{"formula": "CuMnTe2", "sg": "#115", "case": "Cd_Mn, 10% Cd doping", "xc": "r²SCAN", "DOS within ~0.4 eV of EF [states/eV per atom]": 0.468, "spin polarization ratio near the Fermi energy [%]": 57.12, "net spin magnetisation per cell [Bohr magnetons]": 35, "largest on-site spin moment [Bohr magnetons]": 4.308}
{"formula": "V5Al4", "sg": "#139", "case": "Nb_V (next to 6 Al and 6 V), on 1 of 15 sublattice sites", "xc": "r2SCAN+SOC", "DOS within ~0.4 eV of EF [states/eV per atom]": 0.607}
{"formula": "MnFe2Al", "sg": "#216", "xc": "r²SCAN", "DOS within ~0.4 eV of EF [states/eV per atom]": 0.903, "spin polarization ratio near the Fermi energy [%]": -0.44}
{"formula": "YbCuAs2", "sg": "#129", "case": "Ge_As (8-fold site), on 1 of 16 sublattice sites", "xc": "r²SCAN", "DOS within ~0.4 eV of EF [states/eV per atom]": 2.149}
{"formula": "A15 Nb3Al", "sg": "#223", "xc": "rSCAN", "DOS within ~0.4 eV of EF [states/eV per atom]": 1.223}
{"formula": "LaSnO", "sg": "P4/nmm", "xc": "r2SCAN+rVV10", "DOS within ~0.4 eV of EF [states/eV per atom]": 0.233}
{"formula": "gamma-TiAl", "sg": "P4/mmm", "case": "In substituting for Al, 1 in 16", "xc": "DFT-LDA", "DOS within ~0.4 eV of EF [states/eV per atom]": 0.888}
{"formula": "Au2CuSn", "sg": "#160", "case": "Zn_Au (11-fold site), 3.85% Zn doping", "xc": "TM", "remark": "doubtful", "DOS within ~0.4 eV of EF [states/eV per atom]": 0.297}
{"formula": "YCu2Zn3", "sg": "#191", "case": "Au_Cu, on 1 of 12 sublattice sites", "xc": "HSE", "DOS within ~0.4 eV of EF [states/eV per atom]": 0.390}
{"formula": "Ta2IrRu5Si4", "sg": "#139", "xc": "rev-vdW-DF2", "DOS within ~0.4 eV of EF [states/eV per atom]": 0.514, "mixing energy relative to TaRu3Si2 and TaIr3Si2 in the P4/mmm structure [meV/atom]": -3.426}
{"formula": "Rh3Al4", "sg": "#166", "case": "V_Al^× (13-fold site), 28-atom supercell", "xc": "HISS", "DOS within ~0.4 eV of EF [states/eV per atom]": 0.351}
{"formula": "La3Sc2Ge3", "sg": "#193", "case": "Ge_Sc^×, 32-atom supercell", "xc": "r²SCAN", "DOS within ~0.4 eV of EF [states/eV per atom]": 0.782}
{"formula": "Nb2Sn2S7Se", "sg": "#156", "case": "Bi_Nb (next to 3 S and 3 Se), on 1 of 6 sublattice sites", "xc": "r2SCAN+D3(BJ)", "DOS within ~0.4 eV of EF [states/eV per atom]": 0.342}
{"formula": "U2Fe2Sn", "sg": "#127", "xc": "HSE", "remark": "doubtful: the average over energy may be far from the value at the Fermi level itself, and can even change the other way", "DOS within ~0.4 eV of EF [states/eV per atom]": 0.518}
{"formula": "MoIr3", "sg": "#194", "case": "In_Mo, 25% In doping", "xc": "WC", "DOS within ~0.4 eV of EF [states/eV per atom]": 0.569}
{"formula": "Ba3Fe2SnO9", "sg": "#123", "case": "V_Ba^× (site 1 of 2), 30-atom supercell", "xc": "r²SCAN", "DOS within ~0.4 eV of EF [states/eV per atom]": 0.287, "largest on-site spin moment [Bohr magnetons]": 3.029}
{"formula": "CaFeCoC2", "sg": "#119", "case": "B_C, 10% B doping", "xc": "HISS", "DOS within ~0.4 eV of EF [states/eV per atom]": 0.185}
{"formula": "Li3BaNb4O12", "sg": "Im-3", "case": "Au substituting for Li, 1 in 6", "xc": "DFT-LDA", "DOS within ~0.4 eV of EF [states/eV per atom]": 0.144}
{"formula": "CaY2In9", "sg": "#123", "case": "Mg_In (site 1 of 4), on 1 of 18 sublattice sites", "xc": "GGA-PBEsol", "DOS within ~0.4 eV of EF [states/eV per atom]": 0.421}
{"formula": "NbCoGe", "sg": "#62", "xc": "r2SCAN+rVV10+SOC", "DOS within ~0.4 eV of EF [states/eV per atom]": 0.527}
{"formula": "K2ZrTaO6", "sg": "#225", "case": "Hf_Zr, on 1 of 4 sublattice sites", "xc": "r²SCAN", "DOS within ~0.4 eV of EF [states/eV per atom]": 0.479}
{"formula": "B2 CoAl", "case": "Ta_Co, on 1 of 16 sublattice sites", "xc": "GGA-PBEsol", "DOS within ~0.4 eV of EF [states/eV per atom]": 0.582, "spin polarization ratio near the Fermi energy [%]": 13.21, "net spin magnetisation per cell [Bohr magnetons]": 3.636, "largest on-site spin moment [Bohr magnetons]": 0.507}
{"formula": "Sr2PtCu3As4", "sg": "#115", "xc": "HSE12s", "DOS within ~0.4 eV of EF [states/eV per atom]": 0.329}
{"formula": "Ag3Al5", "sg": "P2/m", "case": "neutral Al vacancy (next to 4 Ag and 8 Al), 32-atom cell", "xc": "GGA-PBEsol", "DOS within ~0.4 eV of EF [states/eV per atom]": 0.336}
{"formula": "Cu2STe", "sg": "P4mm", "xc": "r²SCAN", "DOS within ~0.4 eV of EF [states/eV per atom]": 0.586}
{"formula": "Ti2In3", "sg": "P4/m", "case": "Ta substituting for Ti, 1 in 12", "xc": "HISS", "DOS within ~0.4 eV of EF [states/eV per atom]": 0.369}
{"formula": "Cu3Au-type TiPt3", "case": "Ta_Ti, on 1 of 8 sublattice sites", "xc": "HSE", "DOS within ~0.4 eV of EF [states/eV per atom]": 0.511}
{"formula": "Sc5Si3", "sg": "#193", "case": "Zr_Sc (8-fold site), on 1 of 30 sublattice sites", "xc": "GGA-PBEsol", "DOS within ~0.4 eV of EF [states/eV per atom]": 0.713}
{"formula": "Fe3Pt4Ni", "sg": "#51", "case": "Mn_Fe (site 2 of 3), on 1 of 12 sublattice sites", "xc": "r²SCAN", "remark": "doubtful: the cells may differ in a second way, such as a distortion that only some of them made, so their differences needn't come from the stated change", "DOS within ~0.4 eV of EF [states/eV per atom]": 0.612}
{"formula": "BaZn2AlGe", "sg": "#107", "xc": "BEEF-vdW", "DOS within ~0.4 eV of EF [states/eV per atom]": 0.331}
{"formula": "Ca6YSe8", "sg": "#139", "xc": "HISS", "DOS within ~0.4 eV of EF [states/eV per atom]": 0.357}
{"formula": "Ba2SrAu", "sg": "P4/mmm", "case": "neutral Au interstitial, 32-atom cell", "xc": "HSE", "DOS within ~0.4 eV of EF [states/eV per atom]": 0.814}